DFT results

ScNbO4 (C2/m, #12) by DFT-r2SCAN (remark: without LO-TO splitting) → highest-frequency Γ mode without LO–TO splitting 865 cm⁻¹
Hg5S3Te2 (Imm2, #44) by DFT-PBEsol → ΔH_f -0.2 eV/atom
NiAuIn (Imma) by DFT-HSE06 → DOS within ~0.2 eV of E_F 0.332 states/eV per atom, Voigt–Reuss–Hill shear modulus 45.07 GPa, Young's modulus (Voigt–Reuss–Hill average) 118.5 GPa, ν_H 0.315, polycrystalline longitudinal sound velocity 3.867 km/s, v_t (polycrystal) 2.011 km/s
In3Al4P7 (R3m), +2.4% uniaxial strain along [1-100] by DFT-HSE06 → calculated band gap 1.9 eV
Co2NiGe2 (R3m, #160), under uniaxial strain of -1.6% in the [11-20] direction by DFT-PBEsol → volume per atom 12 Å^3/atom
WAs2 (C2/m), +2.4% biaxial strain in the (010) plane by DFT (LDA) → DOS within ~0.2 eV of E_F 0.440 states/eV per atom
V3AuCu (I4mm, #107) by DFT-HSE06 → DOS within ~0.2 eV of E_F 0.570 states/eV per atom
MgSc2Pt2 (Immm) by DFT-PBEsol → volume per atom 18 Å^3/atom
chalcopyrite ZnGeN2 by PET-MAD-S 1.6 (machine-learned potential) → bulk modulus B 179 GPa
NiAs-type TiSe (P63/mmc, #194), +2% equibiaxial strain in (11-20), other strain components zero by r2SCAN+rVV10 → calculated band gap 0.0 eV
Y2Ru2Zn (Immm, #71) by PET-MAD-S 1.6 (machine-learned potential) → lowest optical-branch frequency at the BZ center (negative for an imaginary mode) 86.59 cm⁻¹
CuAuCdGeS3Te (P1, #1), external pressure of 2 GPa by DFT-r2SCAN (remark: without LO-TO splitting) → highest-frequency Γ mode without LO–TO splitting 370 cm⁻¹
In5Al2P4As3 (R3m, #160) by DFT-PBEsol → directionally averaged hole effective mass (harmonic mean) 0.135 m_0, Voigt–Reuss–Hill shear modulus 32.67 GPa, Young's modulus (Voigt–Reuss–Hill average) 84.18 GPa, c11 116.1 GPa, c12 44.20 GPa
ScKSe2 (R3m, #160) by RPA@r2SCAN → ΔH_f -1.7 eV/atom
BaRhPO6 (P312, #149) by DFT-PBEsol → bulk modulus B 119 GPa
Zn2HgSbI3 (Pm) by TASK → effective mass of electrons 0.19 m_0